diffusion of Si along the (202̄1)[12̄10] symmetric tilt GB in hcp Ru was studied in RPBE (remark: the same calculation in r2SCAN missed its lab check), where its migration barrier of the Si_Ru–V_Ru complex in the [12̄10] direction equals 1.15 eV and its migration barrier of the Si_Ru–V_Ru complex in the [101̄4̄] direction equals 2.31 eV.